Relaxed structures from a DFT study of the gas-phase protolysis CrO2Cl2 + CH3OH → CrO2(CH3O)Cl + HCl

They can include metastable forms and fragments. Learned potentials proposed many of the starting structures.

A free molecule (1 C, 1 Cl, 1 Cr, 3 H and 3 O atoms, singlet), relaxed in ωB97X-D3(BJ):
9
pbc="F F F"
Cr -0.595 -0.627 -1.025
C 0.466 0.619 1.193
H 0.934 -0.336 1.482
H 0.114 1.153 2.088
H 1.201 1.239 0.656
O -0.666 0.379 0.359
Cl 0.185 0.515 -2.647
O 0.364 -1.8 -0.749
O -2.003 -1.144 -1.358
